Calculated properties

LDA gives CrNi6Sn (P4/mmm) a N(E) within ~0.2 eV of EF of 0.937 states/eV per atom, a spin polarisation of the electronic states near the Fermi level of 62.01 % and a maximum spin magnetic moment on a single atom of 1.447 μ_B.
LDA gives Mg2Hf4CN (P-3m1) a N(E) within ~0.2 eV of EF of 0.592 states/eV per atom.
GGA-PBEsol predicts that YCu2Sb (P63/mmc) has an average volume per atom of 18 Å³ per atom.
GGA-PBEsol gives Lu2Ni2Zn (Immm) an average volume per atom of 17 Å³ per atom.
MACE-MPA-0 (machine-learned potential) gives AsGa4NP2 (P3m1) a ΔHf of -0.2 eV/atom.
HSE06+D3(BJ) predicts that HS2V (R3m) (lattice parameters set to NbS2H values) has a theoretical band gap of 1.0 eV.
LDA+U predicts that Hf2O8TiV (Pmm2) has a magnetization M of 0.1 μ_B/atom.
GGA-PBEsol gives CMoNTi (P4/mmm) (lattice parameters set to TiZrCN values) a N(E) within ~0.2 eV of EF of 0.601 states/eV per atom and an average vF of 5.401 10⁵ m/s.